Calculated properties

## Zr2Nb2AlGa (Cmcm)
PET-MAD-S 1.6 (machine-learned potential) results
E_f: -0.4 eV atom⁻¹

## Cs2ThPbSeS3 (Pm)
HSE results
E_f: -1.5 eV atom⁻¹